Simulation summary

We ran HISS on CoAuAgIn2 [P3m1] (remark: doubtful: the cell isn't fully relaxed) and found that its electronic density of states near the Fermi level (within about 0.2 eV) is 0.345 states/eV per atom, its spin polarization around the Fermi energy is -38.40 % and its maximum atom-resolved spin moment is 2.402 μ_B.

When In2Al3As4Bi [R3m] is calculated with PBEsol, the incompressibility is 58 GPa.